Calculated properties

With DFT (PBE), we obtain for Zr₂O₃ in Pnma, #62 an average volume per atom of 11.3 Å³/atom.
Calculations on TbCo₂B₂ in I4/mmm, #139 with DFT (PBE) yield an average volume per atom of 11.9 Å³/atom.